Task: estimate the r2SCAN+rVV10 with HSE06 band edges result for N incorporated on the S sublattice ($\mathrm{N_{S}}$) in Ba$_{6}$Te$_{3}$SeS$_{2}$ (space group C2/m).
Answer: number of unpaired spins in charge state +2 1, number of unpaired spins in charge state +1 0.00, number of unpaired spins in charge state 0 1 and number of unpaired spins in charge state -1 0.00

Task: estimate the r2SCAN with HSE06 band edges result for a missing S atom ($\mathrm{V_{S}}$) in KHfS$_{2}$F (space group P2$_{1}$/m) (2e site at (0.66, 0.25, 0.37), most favorable growth conditions for the defect) (remark: further charges may be stable).
Answer: energy of defect formation with the Fermi level at the gap centre 0.10 eV

Q: What does r2SCAN with HSE06 band edges give for N on Sb's site in Ti2Ni2GaSb (space group I-42d) (remark: further charges may be stable)?
A: The E(0/-) - E$_{VBM}$ is 0.51 eV and the E$_{CBM}$ - E(0/-) is 0.20 eV.

Q: What does r2SCAN+rVV10 give for a (100)-oriented surface of olivine-type Ca$_{2}$SiSe$_{4}$ (outermost layer Ca, subsurface 2 Se, from the bulk band edges)?
A: The ionisation energy is 3.48 eV.

Task: estimate the r2SCAN+rVV10 result for a (10$\bar{1}$1)-oriented surface of NiAs-type scandium monotelluride (outermost layer half a layer of Sc, subsurface Te).
Answer: work function Φ 2.67 eV

Q: What does r2SCAN+rVV10 give for silicon phosphide (SiP) (space group P$\bar{3}$m1)?
A: The single-layer electron affinity is 4.17 eV, the layer thickness between outermost atomic planes is 4.32 Å, the relaxation strain of the exfoliated layer is -0.2 %, the interlayer d-spacing of the bulk is 7.69 Å and the min. interlayer contact length is 3.95 Å.

Q: What does r2SCAN with HSE06 band edges give for Ir incorporated on the Zn sublattice ($\mathrm{Ir_{Zn}}$) in indium gallium zinc oxide (ZnInGaO$_{4}$) (space group R3m) (remark: further charges may be stable)?
A: The number of unpaired spins in charge state +3 is 0.00, the number of unpaired spins in charge state +2 is 1 and the number of unpaired spins in charge state +1 is 2.

Task: estimate the DFT (r2SCAN) result for CrO2 (space group Pnma).
Answer: m(Cr) 1.80 μ_B